First-principles data

Q: What does r²SCAN give for the complex formed by C in an interstitial position and O in an interstitial position in Si (spin magnetic moments of 1 and 0 μB in charge states +1 and 0, respectively) (remark: such barriers missed their lab check, and real ones can be far lower)?
A: The classical capture barrier from the configuration-coordinate curves (electron capture at charge +1) is 0.97 eV, the Marcus capture barrier (electron capture at charge +1) is 0.85 eV, the classical capture barrier from the configuration-coordinate curves (hole capture at charge 0) is 0.04 eV and the Marcus capture barrier (hole capture at charge 0) is 0.03 eV.

Task: estimate the r²SCAN+rVV10 on rescaled rev-vdW-DF2 geometries result for P substituting for one Rh atom in the outermost plane of stepped Rh(211) (remark: the same calculation in rev-vdW-DF2 missed its lab check on pure metals; the slab may have a lower magnetic state).
Answer: substitution energy (P taken from gaseous PH3 minus 3/2 H2, Rh returned to solid Rh) -2.68 eV and segregation energy (from the like site 4.5 Å deep, negative if this site is favored) -2.44 eV

Task: estimate the r²SCAN result for the complex formed by a missing As atom and H in an interstitial position in gallium arsenide (GaAs) (charge 0, atom: As with 4 Ga at 2.41 to 2.49 Å, 4.0 Å from the defect) (remark: the vacancy's electrons may be shared out unevenly).
Answer: Bader charge of As (ground state) -0.66 e and change in the Bader charge of As (from the perfect crystal) 0.01 e

Q: What does HSE give for an N vacancy near the heterointerface of Al₀.₂₅Ga₀.₇₅N grown pseudomorphically on GaN(0001) (d = 6.1 Å into Al₀.₂₅Ga₀.₇₅N from interface 1, (0001) Ga-face of GaN abutting Al₀.₂₅Ga₀.₇₅N, NN: 1 Al + 3 Ga) (remark: one site in one model; this method missed its lab check)?
A: The transition level above valence band of GaN (+3/+1) is 0.50 eV, the transition level below conduction band of GaN (+3/+1) is 2.71 eV, the transition level above valence band of Al0.25Ga0.75N (+3/+1) is 0.66 eV, the transition level below conduction band of Al0.25Ga0.75N (+3/+1) is 3.06 eV, the transition level above valence band of GaN (+1/0) is 3.15 eV and the transition level below conduction band of GaN (+1/0) is 0.06 eV.

Q: What does scalar-relativistic r²SCAN give for an isolated pair of neutral Si and Sb atoms (lowest electronic state found, relative to the separate atoms) (remark: not checked against measurements)?
A: The interaction energy (1.3 Å apart) is 34.25 eV, the interaction energy (1.4 Å apart) is 22.46 eV, the interaction energy (1.5 Å apart) is 14.09 eV, the interaction energy (1.6 Å apart) is 8.163 eV, the interaction energy (1.8 Å apart) is 1.199 eV and the interaction energy (2 Å apart) is -1.783 eV.

Task: estimate the r²SCAN+rVV10 result for the reaction [C5H7O2]* + MoOF4 → F* + [C5H7O2]MoOF3* at a full inhibitor layer of acetylacetone (enol) (bound by Hacac → C5H7O2* + ½ H2; 2.7 per nm²) on clean W(110) surface (slab cell with a surface area of 1.48 nm²) (remark: not checked against measurements; an unconfirmed saddle).
Answer: transition-state energy (relative to the separated reactants) -0.54 eV

Task: estimate the rev-vdW-DF2 result for SiH3(NMe2) adsorbed on bare RuAl(110) (undissociated, 1.00 molecules/nm²) (remark: at best metastable, as a reacted form is lower in r2SCAN+rVV10).
Answer: shortest bond from adsorbate N to surface Ru 2.32 Å

Task: estimate the ωB97M-V/SMD//B3LYP-D4 result for the aqueous-phase attack of the HF₂⁻ ion that cleaves the Si–N bond of Si(OH)₃-NH₂ (a cluster representing silicon nitride) (plus 3 explicit H2O, etchant conc. 1 M, proceeding associatively) (remark: this method missed its lab check).
Answer: Gibbs energy of the reactant complex relative to the separated reactants (25 °C) 11.7 kJ/mol, Gibbs energy of the first transition state relative to the separated reactants (Si-F forms, 25 °C) 30.6 kJ/mol, Gibbs energy of the intermediate relative to the separated reactants (adduct, 25 °C) -35.4 kJ/mol, Gibbs energy of the second transition state relative to the separated reactants (Si-N breaks, 25 °C) -23.1 kJ/mol and Gibbs energy of the product complex relative to the separated reactants (25 °C) -43.4 kJ/mol

Q: What does r²SCAN ΔSCF on r²SCAN+rVV10 geometries give for a surface Al atom (bonded to 3 O, and to O of the adsorbate; 0.5 Å above the adsorbate-free surface's top heavy atom) beside intact adsorbed hexafluoroacetylacetone (enol) on Al₂O₃(0001) (α phase, clean surface) (adsorption density 0.73 nm⁻²) (remark: its lab check passed, but had no case like this; at best metastable, as a reacted form is lower; a bond of the surface opens)?
A: The core-level Al 2p3/2 binding-energy shift (relative to the substrate's own line) is 0.34 eV, the initial-state part of the Al 2p3/2 shift (relative to the substrate's own line) is -0.06 eV and the final-state (screening) part of the Al 2p3/2 shift (relative to the substrate's own line) is 0.40 eV.

Task: estimate the PBE0-D3(BJ)//ωB97X-D3(BJ) result for fragmentation of a free MgI molecule into atomic magnesium and the I⁻ anion upon electron capture (remark: not checked against measurements).
Answer: thermochemical threshold energy at 0 K -0.91 eV

Task: estimate the r²SCAN result for an O atom (bonded to 2 In and 1 Zn; 3.60 Å from the defect) at interstitial H (charge -1; as H on metal; nearest metals In at 1.9 Å, In at 2.0 Å, In at 2.8 Å, In at 3.1 Å and In at 3.4 Å) in amorphous indium gallium zinc oxide with an atomic ratio of In:Ga:Zn = 2:2:1 (remark: not checked against measurements; a learned potential made the glass; usually not the lowest form at this charge; without the cell's charged background, about 0.2 eV higher per unit of positive charge; with the core hole its sign may differ).
Answer: initial-state O 1s binding-energy shift (relative to its element's mean in the defect-free film) -0.22 eV and initial-state O 1s binding-energy shift (relative to the same atom without the defect) 0.12 eV

Task: estimate the a collision-limit estimate on PBE0-D3(BJ) with Lindemann falloff result for the gas-phase reaction Mo(CH2CHCH2)Cp(CO)2 → MoCp(CO)2 + CH2CHCH2 (remark: not checked against measurements; a ground state's spin is unsure).
Answer: log10 of an upper bound on the rate constant in s⁻¹ (300 °C, in 100 Pa of N2) -9.5

Task: estimate the ωB97X-D3(BJ) result for the transition state of the gas-phase reaction Si(CH3)3(OCH3) + Si(OH)3(Si(OH)3) → Si(CH3)3(Si(OH)3) + Si(OH)3(OCH3) (singlet path; second reactant: a molecular model of an oxygen vacancy, which is an Si-Si bond; surface modeled: silica).
Answer: Si-O distance (breaking bond) 1.79 Å, Si-O Mayer bond order (breaking bond) 0.69, Si-Si distance (breaking bond) 3.01 Å, Si-Si Mayer bond order (breaking bond) 0.35, Si-Si distance (forming bond) 3.18 Å and Si-Si Mayer bond order (forming bond) 0.28

Q: What does ωB97M-V//ωB97X-D3(BJ) give for gaseous RuBr(CO)2 (name: bromodicarbonylruthenium)?
A: The Ru 4d share of the extra electron's orbital in the relaxed anion is 78 %, the Ru 5s share of the extra electron's orbital in the relaxed anion is 18 % and the root-mean-square radius of the extra electron's orbital in the relaxed anion is 1.4 Å.

Q: What does HSE06-D3//r²SCAN+rVV10 give for Mo(NMe2)4 adsorbed on hydroxylated anatase TiO2(001), with 4.7 terminal OH per nm² (undissociated, 0.78 molecules/nm²) (remark: not checked against measurements; the gap nearly closes, so it's sensitive to the cell and method; the real surface's reconstruction is left out)?
A: The adsorption energy (negative if bound) is -1.17 eV.

Task: estimate the PBE0-D3(BJ)//ωB97X-D3(BJ) result for the gas-phase dissociative ionization e⁻ + SiEtF → SiEt + F⁺ + 2 e⁻ (remark: not checked against measurements).
Answer: thermochemical threshold energy at 0 K 23.52 eV

Task: estimate the PBEsol + Kubo-Greenwood result for randomly placed O atoms on N sites in TaN (Fm-3m) (12.0 per 100 lattice sites, or 24% of the N sites, atoms at rest, averaged over directions) (remark: not checked against measurements; the perfect host distorts too; part may come from the host's own distortion; the lattice partly rebuilt itself on relaxing; a cell changed shape, which a film might not allow).
Answer: residual resistivity 183 μΩ cm and residual resistivity per defect concentration 15 μΩ cm per % of sites

Task: estimate the r²SCAN result for Cu substituting for Al at the Σ5 (310)[001] symmetric tilt grain boundary in NiAl with the CsCl structure (solute replacing Al at 1.9 Å from the GB plane, coverage of 1 atom per 0.78 nm²) (remark: not checked against measurements).
Answer: segregation energy from a substitutional site in bulk NiAl (negative if bound) 0.09 eV

Q: What does r²SCAN+rVV10 give for planar-constrained hexagonal h-Al₀.₇₅Sc₀.₂₅N with 2.08% of the cations replaced by Y (stress-free, Al₃₅Sc₁₂YN₄₈ SQS supercell, one configuration)?
A: The effective coordination number of Al is 4.6, the mean bond length of Al is 1.972 Å, the effective coordination number of Sc is 4.8, the mean bond length of Sc is 2.105 Å, the effective coordination number of Y is 4.9 and the mean bond length of Y is 2.195 Å.

Q: What does ωB97M-V//r²SCAN+rVV10 give for aniline adsorbed on amorphous HfO2 with 6.7 OH per nm² (coverage 0.84 per nm², intact) (remark: not checked against measurements; one small patch, and a learned potential made the glass)?
A: The adsorption energy (negative if bound) is -1.47 eV.

Q: What does r²SCAN+rVV10 give for the reaction O-H* + HfCl4 → O-HfCl3* + HCl at a full inhibitor layer of butanoic acid (bound by nPrCOOH + OH* → C4H7O2* + H2O; 3.4 per nm²), less one molecule per cell, on a-SiO₂ (4.1 OH/nm²) (slab cell with a surface area of 1.45 nm²) (remark: not checked against measurements; one patch of a glass that a learned potential made; the slab has a lower form)?
A: The reaction energy (from the separated reactants to the adsorbed products) is -1.18 eV.

Task: estimate the HSE06 (relaxed in HSE06) result for O at an interstitial site in amorphous In-Ga-Zn oxide (In:Ga:Zn = 1:4:1 at. ratio) (site forming a peroxide in charge state 0, one O bonded to two Ga (1.92 and 1.95 Å), the other to Zn (2.07 Å) and In (2.25 Å)) (remark: a learned potential made the glass; not checked against measurements, and a related check on crystals missed; one site in one model).
Answer: transition level below conduction band (0/-1) 1.25 eV, transition level below conduction band (-1/-2) 1.56 eV, transition level above valence band (0/-2) 1.84 eV, transition level above valence band (0/-1) 2.00 eV and transition level above valence band (-1/-2) 1.69 eV

Q: What does r²SCAN + Boltzmann transport with electron-phonon scattering give for scandium ruthenium carbide (ScRu₃C) (Pm-3m) (remark: this method missed its lab check)?
A: The phonon-limited resistivity at 295 K is 13.0 μΩ cm and the electron mean free path at 295 K, as ρλ over the phonon-limited resistivity is 10.1 nm.

Task: estimate the r²SCAN ΔSCF result for the complex formed by a Zn-on-Ga antisite defect and a missing O atom in indium gallium zinc oxide (InGaZnO₄) (P2/m) (Ga and Zn ordered in rows, charge -1, on the O site with 2 Ga at 1.88 to 2.15 Å and 2 Zn at 1.97 Å, atom: Ga with 5 O at 1.86 to 2.20 Å, 3.3 Å from the defect) (remark: such values missed their lab check, which had only other elements).
Answer: core-level Ga 2p binding-energy shift (relative to the perfect crystal) -0.48 eV, initial-state part of the Ga 2p shift (relative to the perfect crystal) -0.46 eV and final-state (screening) part of the Ga 2p shift (relative to the perfect crystal) -0.02 eV

Task: estimate the LAK on r²SCAN geometries result for the metal with the most spin at interstitial H (charge 0; with one electron trapped on metals) in amorphous Ga2O3 (remark: not checked against measurements; a learned potential made the glass; the isotropic part lacks core polarization; such forms are almost never the stable ones; some sites may ionize in a larger cell).
Answer: isotropic ⁶⁹Ga hyperfine coupling (mean over 4 sites where that is Ga) 2837 MHz, isotropic ⁶⁹Ga hyperfine coupling (lowest of 4 sites where that is Ga) 2463 MHz, isotropic ⁶⁹Ga hyperfine coupling (highest of 4 sites where that is Ga) 3368 MHz and scatter (1σ) of the isotropic ⁶⁹Ga hyperfine coupling (over 4 sites where that is Ga) 399 MHz

Task: estimate the rev-vdW-DF2 result for an ordered monolayer of the amine C18H39N (R-NH2 → RNH2*, R = octadecyl) on bare Co(0001) surface (grafting density 5.44 molecules/nm², 2 per simulation cell) (remark: not checked against measurements; uncertain by about 0.2 μB).
Answer: change in the ferromagnetic slab's spin moment on coating -0.2 μB per molecule

Q: What does DD-r²SCAN give for substitutional Cu on the Y site in bixbyite Y₂O₃ (energetically preferred configuration in each charge state) (remark: not checked against measurements)?
A: The lowest principal value of the elastic dipole (positive if it expands the crystal) (charge -2, Fermi level at the valence band top) is 1.8 eV, the middle principal value of the elastic dipole (positive if it expands the crystal) (charge -2, Fermi level at the valence band top) is 4.6 eV and the highest principal value of the elastic dipole (positive if it expands the crystal) (charge -2, Fermi level at the valence band top) is 7.9 eV.

Task: estimate the ωB97X-D3(BJ) result for gaseous SiCl3(OSiMe3) (name: trichloro(trimethylsiloxy)silane).
Answer: largest Cl-Si-O angle (at the central atom) 111 degrees

Task: estimate the scalar-relativistic PBE0 result for the zinc–xenon neutral-atom pair in isolation (most stable electronic state found, E = 0 for the dissociated atoms) (remark: not checked against measurements).
Answer: interaction energy (0.3 Å apart) 9705.1 eV, interaction energy (0.35 Å apart) 6538.7 eV, interaction energy (0.4 Å apart) 4605.8 eV, interaction energy (0.45 Å apart) 3247.5 eV, interaction energy (0.5 Å apart) 2327.3 eV and interaction energy (0.6 Å apart) 1291.7 eV

Task: estimate the rev-vdW-DF2 result for the decomposition of surface-bound CH₃I to surface-bound CH₃ and iodine adatom on Cu(111) (remark: this method missed its lab check).
Answer: activation barrier from the adsorbed reactant 0.64 eV and energy of the transition state relative to the gas-phase reactant 0.06 eV

Q: What does RPBE//rev-vdW-DF2 give for the surface reaction CHNH_ads → HCN_ads + H_ads on CoSi₂(110), Co/Si termination (remark: not checked against measurements)?
A: The reaction energy (each species adsorbed separately) is 0.73 eV.

Q: What does ωB97M(2)//PBE0-D3(BJ) give for the gas-phase reaction Ni(dmamp)2 + H2O → Ni(OH)(dmamp) + Hdmamp (dmamp: 1-dimethylamino-2-methyl-2-propoxo) (remark: not checked against measurements; far from the other functionals; a ground state's spin is unsure)?
A: The reaction enthalpy at 298 K is 145.8 kJ/mol.